Simulation summary

Task: estimate the ωB97M-V/C-PCM//B3LYP-D4 result for the scission by aqueous HF₂⁻ of the Ti–N bond in a TiF₃-NHTi(OH)₃ cluster modeling the oxidized surface of titanium nitride (3 further explicit waters, etchant at 1 mol/L, a path on which the metal first binds the new group) (remark: this method missed its lab check; includes the metal's uptake of water; the metal may hold too few waters; forms with a further bridge, which can be much lower, were left out).
Answer: Gibbs free energy of the reactant complex relative to the separated reactants at 25 °C -92.3 kJ mol⁻¹, ΔG_TS1 referenced to the separate reactants (Ti–F bond making and H transfer, T = 25 °C) -53.4 kJ mol⁻¹, Gibbs energy with respect to the infinitely separated reactants of the intermediate with the bond intact and a new group other than water coordinated to the metal at 25 °C -120.6 kJ mol⁻¹, relative free energy of TS2 at 25 °C (Ti-N cleavage, separated reactants taken as zero) -71.4 kJ mol⁻¹ and Gibbs free energy change from the separated reactants to the product complex at 25 °C -216.1 kJ mol⁻¹

Task: estimate the r2SCAN ΔSCF on r2SCAN+rVV10 geometries result for a surface Hf atom (bonded to 5 O and F, and to O of the adsorbate; 3.4 Å below the adsorbate-free surface's top heavy atom) beside intact adsorbed MoO2Cl2 on a-HfO₂ with F coverage of 6.7 nm⁻² (coverage 0.84 per nm²) (remark: its lab check passed, but had no case like this; one small patch, and a learned potential made the glass; the surface is metastable, as it has a lower form; its calibration, in a metal, may not carry over; at best metastable, as a reacted form is lower; less sure for a transition metal in a compound).
Answer: Hf 4f7/2 BE (vs. E_vac of the adsorbate-free surface, one-point calibration to experiment) 22.38 eV

Q: What does RPBE on r2SCAN geometries give for copper interstitial migration in NbSi₂ (niobium disilicide) (P6₂22) (remark: not checked against measurements)?
A: The Em along [100] is 1.37 eV, the activation energy for migration in three dimensions is 1.66 eV and the solution energy at the highest saddle point, relative to bulk Cu is 3.60 eV.

Q: What does r2SCAN give for an aluminum-for-silicon substitution in beta-silicon nitride (P6₃/m) (neutral, 1 unpaired electron)?
A: The radial distance R of the 3 nearest N atoms from Al is 1.82 angstrom and the 4th shortest Al–N interatomic distance is 1.88 angstrom.